Crystal & Space group & Theory & K$_0$ [GPa] \\
\hline
AgBiF$_4$ & I4$_1$/amd, no. 141 & r²SCAN & 83 \\
La$_2$RhPt & Amm2, no. 38 & r²SCAN & 86 \\
Ba$_2$CuGa & R3m, no. 160 & r2SCAN+rVV10 & 15 \\
Mo2Ni6P3 & Pmmn & r²SCAN & 239 \\
Ba$_3$Ru(CN)$_3$ & P6$_3$/m, no. 176 & r²SCAN & 49 \\
NiRh2Te4 & C2/m & r²SCAN & 76 \\
Mg$_3$Ru$_2$Ga$_3$ & P$\bar{6}$2m, no. 189 & r²SCAN & 106 \\
praseodymium oxysulfide (Pr$_2$O$_2$S) & P$\bar{3}$m1, no. 164 & r²SCAN & 112 \\
BaTi$_{11}$O$_{20}$ & P$\bar{1}$, no. 2 & r2SCAN+U & 157 \\
Ba$_2$AgAu$_2$ & C2/m, no. 12 & r²SCAN & 34 \\
Sr$_3$Rh$_4$Cu$_2$ & C2/m, no. 12 & r²SCAN & 79 \\
Y2MgHfO6 & P21/c & r²SCAN & 162 \\
TiW & Pmmn, no. 59 & r²SCAN & 193 \\
MgZr$_2$Zn$_6$ & P6/mmm, no. 191 & r²SCAN & 96 \\
MgMoIr$_2$ & P4/mmm, no. 123 & r²SCAN & 208 \\
CaMg$_2$Au$_4$ & I4/mmm, no. 139 & r²SCAN & 85 \\
Nb$_2$Ni$_2$GeSi & Pmc2$_1$, no. 26 & r²SCAN & 212 \\
Sr2TaNbO6 & Fm-3m & r²SCAN & 193 \\
U$_2$RhC$_2$ & I4/mmm, no. 139 & r²SCAN & 165 \\
SrVMnP$_2$ & I$\bar{4}$m2, no. 119 & r²SCAN & 64 \\
MoCo$_2$B$_4$ & Immm, no. 71 & r²SCAN & 322 \\
LaPt$_2$Al$_9$ & I4$_1$/amd, no. 141 & r²SCAN & 112 \\
CaMgSi & Pnma & r²SCAN & 53 \\
LaCr(PO$_4$)$_2$ & P$\bar{3}$, no. 147 & r2SCAN+U & 72 \\